Pb4Te3S in Pm-3m | GGA-PBEsol | Voigt–Reuss–Hill shear modulus 27.75 GPa | modulus of elasticity (Hill average) 69.85 GPa | highest Gamma-point phonon wavenumber of the calculated cell 95.84 1/cm | ν$_{H}$ 0.259 | longitudinal acoustic velocity (polycrystalline average) 3.228 km s⁻¹ | transverse sound velocity v$_{t}$ of the polycrystalline aggregate 1.842 km s⁻¹
hexagonal YAuO$_{2}$ in P6$_{3}$/mmc | PET-OMAD-S (machine-learned potential) | Voigt–Reuss–Hill shear modulus 53.02 GPa | modulus of elasticity (Hill average) 138.8 GPa | second-order elastic constant C$_{11}$ 182.7 GPa | second-order elastic constant C$_{12}$ 51.94 GPa | second-order elastic constant C$_{13}$ 96.07 GPa | second-order elastic constant C$_{33}$ 285.5 GPa
orthorhombic BN in Fmm2, (010)-plane biaxial strain: +1.5% | rev-vdW-DF2 | Voigt–Reuss–Hill shear modulus 91.46 GPa | modulus of elasticity (Hill average) 218.5 GPa | strain energy per atom 12.86 meV/atom | direction-averaged in-plane stress σ$_{ip}$ (positive for tension) 14.85 GPa | ν$_{H}$ 0.194 [experiment: unstrained BN (cubic (c-BN), F-43m): shear modulus 405 GPa; unstrained BN (cubic, F-43m): Poisson's ratio 0.15; unstrained BN (phase not stated): Young's modulus 83 GPa (ceramic, hot-pressed, 5% porosity)]
trigonal NiCuAl in P3m1 | MACE-MPA-0 (machine-learned potential) | Voigt–Reuss–Hill shear modulus 48.40 GPa | modulus of elasticity (Hill average) 129.3 GPa | second-order elastic constant C$_{11}$ 197.9 GPa | second-order elastic constant C$_{12}$ 89.94 GPa | second-order elastic constant C$_{13}$ 86.65 GPa | second-order elastic constant C$_{33}$ 264.6 GPa